We ran r2SCAN+rVV10 on Cd5 Se1 Te4 [P3m1] and found that its shear modulus G is 13 GPa and its elastic modulus (E) is 36 GPa. We ran r²SCAN on Rh1 Sn1 [Pnma] and found that its shear modulus G is 48 GPa and its elastic modulus (E) is 129 GPa. When Cu1 Ni3 O6 [P1] is calculated with r²SCAN, the shear modulus G is 49 GPa and the elastic modulus (E) is 130 GPa. When H6 K2 O6 Pb1 [R3̄] is calculated with r2SCAN+rVV10, the shear modulus G is 18 GPa and the elastic modulus (E) is 47 GPa. When Ir3 Li1 [P6₃/mmc] (spin-paired calculation) is calculated with r²SCAN, the shear modulus G is 73.8 GPa and the elastic modulus (E) is 203 GPa. We ran r²SCAN on Na2 O4 Te1 [Pbcn] and found that its shear modulus G is 35 GPa and its elastic modulus (E) is 90 GPa. When C1 Mg1 N2 [R3̄m] is calculated with r²SCAN, the shear modulus G is 31 GPa and the elastic modulus (E) is 85 GPa. We ran r²SCAN on Ba6 Ga5 N1 [R3̄c] and found that its shear modulus G is 17 GPa and its elastic modulus (E) is 44 GPa. When As1 Ti2 [I4/mmm] is calculated with r²SCAN, the shear modulus G is 65.6 GPa and the elastic modulus (E) is 171 GPa. When Ga1 Gd1 Ni2 [Pnma] is calculated with r²SCAN, the shear modulus G is 36 GPa and the elastic modulus (E) is 98 GPa. When Ag1 Ga1 O8 Se2 [R3̄] is calculated with r2SCAN+rVV10, the shear modulus G is 31 GPa and the elastic modulus (E) is 79 GPa. We ran r²SCAN on B16 Co5 [Pmma] and found that its shear modulus G is 187 GPa and its elastic modulus (E) is 457 GPa. When Pb2TeS [R-3m] is calculated with r²SCAN, the shear modulus G is 28 GPa and the elastic modulus (E) is 71 GPa. We ran r2SCAN+rVV10 on Sb10 Se3 [R3̄m] and found that its shear modulus G is 24 GPa and its elastic modulus (E) is 60 GPa. When O6 V2 Zr1 [Cm] is calculated with r2SCAN+U, the shear modulus G is 75 GPa and the elastic modulus (E) is 196 GPa. We ran r2SCAN+rVV10 on Lu1 O9 P3 [Cc] and found that its shear modulus G is 30 GPa and its elastic modulus (E) is 72 GPa. We ran r²SCAN on Ca2MgWO6 [P21/c] and found that its shear modulus G is 87 GPa and its elastic modulus (E) is 219 GPa. When Al9 B1 O19 Si2 [Cm] is calculated with r²SCAN, the shear modulus G is 87 GPa and the elastic modulus (E) is 224 GPa. We ran r²SCAN on Fe1 Ge4 Sm2 [Amm2] and found that its shear modulus G is 50 GPa and its elastic modulus (E) is 124 GPa. When Co2 Sc3 [C2/m] is calculated with r²SCAN, the shear modulus G is 30 GPa and the elastic modulus (E) is 79 GPa. When Co2 Fe2 Ge1 [R3̄m] is calculated with r²SCAN, the shear modulus G is 89 GPa and the elastic modulus (E) is 230 GPa. We ran r²SCAN on As2 Cd1 [I4₁22] and found that its shear modulus G is 21.9 GPa and its elastic modulus (E) is 56.5 GPa. We ran r²SCAN on Al2 S4 Sr1 [Fddd] and found that its shear modulus G is 26 GPa and its elastic modulus (E) is 65 GPa. When Hf6 In1 N1 [R3̄] is calculated with r²SCAN, the shear modulus G is 61 GPa and the elastic modulus (E) is 158 GPa. When Ga3 N4 Y1 [Cm] is calculated with r²SCAN, the shear modulus G is 57 GPa and the elastic modulus (E) is 153 GPa. When As1 Cr1 O5 Zn1 [C2/c] is calculated with r2SCAN+U, the shear modulus G is 58 GPa and the elastic modulus (E) is 153 GPa. We ran r²SCAN on Al1 Ni2 Th1 [P6₃/mmc] and found that its shear modulus G is 45 GPa and its elastic modulus (E) is 120 GPa. When Ag2 Cd1 Se1 Si1 Te3 [P1] is calculated with r²SCAN, the shear modulus G is 14 GPa and the elastic modulus (E) is 38 GPa. We ran r2SCAN+rVV10 on Te1 Zn1 and found that its shear modulus G is 25 GPa and its elastic modulus (E) is 65 GPa. Measurements on Te1 Zn1 (F-43m) find a shear modulus of 23.5 GPa and a Young's modulus of 61 GPa (literature aggregate value). We ran r²SCAN on Cs2LiAlF6 [P-3m1] and found that its shear modulus G is 14 GPa and its elastic modulus (E) is 36 GPa. When In2 O1 Ti6 [C2/m] is calculated with r²SCAN, the shear modulus G is 59 GPa and the elastic modulus (E) is 151 GPa. When clinopyroxene MgGeO₃ [C2/c] is calculated with r²SCAN, the shear modulus G is 74.1 GPa and the elastic modulus (E) is 186 GPa.